We ran DFT-r2SCAN on Nb₂Zn₃Ga₃ (No. 47) and found that its plasma frequency is 5.13 eV, its rms Fermi velocity is 7.07 ×10⁵ m/s, its resistivity times mean free path is 14.9 ×10⁻¹⁶ Ω m², its lowest plasma frequency is 5.02 eV, its highest plasma frequency is 5.32 eV and its resistivity times mean free path along best axis is 14.2 ×10⁻¹⁶ Ω m².

When ScRh₆Ir (No. 123) is calculated with DFT-r2SCAN, the colour CIELAB (L*) is 90, the colour CIELAB (a*) is 0.00, the colour CIELAB (b*) is 5 and the colour CIELAB (C*) is 5.

When C15H12N6O3Zn (P-1) is calculated with r2SCAN+rVV10, the energy of formation is -0.01 eV per atom.

We ran r2SCAN shifted to the HSE06 gap on Zn₃B₇O₁₃F boracite and found that its refractive index at 589 nm (across c) is 1.68 and its refractive index at 589 nm (along c) is 1.64.

When FeGeSbO₆ (No. 102) is calculated with r2SCAN+U, the energy above hull is 8 meV/atom, the density is 6.10 g/cm³ and the formation energy with spin-orbit coupling is -1.755 eV/atom.

When Ag₃OsI₂Br₆ (No. 12) is calculated with r2SCAN+rVV10, the mean Bader basin volume (Ag) is 20.3 Å³, the mean Bader basin volume (Os) is 15.3 Å³, the mean Bader basin volume (I) is 40.4 Å³ and the mean Bader basin volume (Br) is 30.2 Å³.

We ran DFT-r2SCAN on YGa₄ (No. 11) and found that its resistivity times mean free path along worst axis is 55.1 ×10⁻¹⁶ Ω m².

When phase III Na₂SO₄ is calculated with DFT-HSE06, the theoretical band gap is 7.10 eV.

We ran DFT-r2SCAN on Y₂Cu₂Al (No. 127) and found that its wavelength (dip in reflectance) is 560 nm and its reflectance (dip in reflectance) is 49 %.

We ran DFT-r2SCAN on Mg₁₁Au₄In₉ (No. 65) and found that its electrons per atom (filled shells, Au 5d) is 9.7, its band centre from the Fermi level (filled shells, Au 5d) is -5.34 eV, its electrons per atom (filled shells, In 5s) is 1.5, its band centre from the Fermi level (filled shells, In 5s) is -5.54 eV, its electrons per atom (filled shells, In 5p) is 2.8 and its band centre from the Fermi level (filled shells, In 5p) is -3.07 eV.

We ran DFT-r2SCAN on La₄Co₂Ag₅ (No. 10) and found that its mean Bader charge (La) is 1.35 e, its mean Bader charge (Co) is -0.84 e and its mean Bader charge (Ag) is -0.75 e.

When YRh2Ir3 (P6/mmm) is calculated with DFT-r2SCAN, the resistivity times mean free path along worst axis is 8.87 ×10⁻¹⁶ Ω m².

When KYMo₂O₈ (No. 60) is calculated with DFT-r2SCAN, the electrons per atom (filled shells, K 3p) is 6.0, the band centre from the valence band top (filled shells, K 3p) is -10.81 eV, the electrons per atom (filled shells, Y 4d) is 1.1, the band centre from the valence band top (filled shells, Y 4d) is -2.89 eV, the electrons per atom (filled shells, Mo 4d) is 3.4 and the band centre from the valence band top (filled shells, Mo 4d) is -3.76 eV.

When Ti5Ge2Sb (I4/mcm) is calculated with DFT-r2SCAN, the volume is 16.9 Å³ per atom.

We ran r2SCAN+U on MnGa₂SbO₈ (No. 65) (remark: metallic, and in good metals electrons carry most of the heat) and found that its bulk over shear modulus is 2.05, its longitudinal sound speed is 7.59 km/s, its transverse sound speed is 4.13 km/s, its mean sound speed is 4.61 km/s, its Debye temperature is 631 K and its minimum lattice thermal conductivity is 1.9 W/(m K).

We ran DFT-r2SCAN on ScZnGaSn (No. 47) and found that its shear modulus is 34.0 GPa, its Young's modulus is 89.0 GPa, its Poisson ratio is 0.31, its density is 6.62 g/cm³, its hydrostatic bulk modulus is 77.1 GPa and its universal anisotropy index is 0.21.